Simulation summary

## α-uranium trioxide [P-3m1]
LDA+U results
E − E(P212121): 55.15 meV per atom

## tellurium disulfide [P-3m1]
r²SCAN-L results
remark: doubtful: it includes the strain energy of another functional's geometry
E − E(P212121): -36.95 meV per atom

## germane [Cmcm]
DFT (r2SCAN) results
remark: doubtful: it includes the strain energy of another functional's geometry
E − E(P212121): 244.3 meV per atom